First-principles data

According to r2SCAN meta-GGA, CaGe2O5 (space group Pbca) has a shear modulus G of 57 GPa and an elastic modulus of 145 GPa. At the HSE06 hybrid DFT level, V3(PO4)2 (space group P4332) shows a mean atomic volume of 10 Å³/atom. At the r2SCAN meta-GGA level, GeOs4Si3 (space group R-3m) shows a mean atomic volume of 13 Å³/atom. At the optB86b-vdW level, the Al7Ge9Te8(0001) surface (space group R3m) shows a surface formation energy of 0.1 J/m2.